gaseous La(NH2)⁺, doublet, cation of: amidolanthanum; ωB97X-D3(BJ); internuclear separation R(La–N) 2.182 Å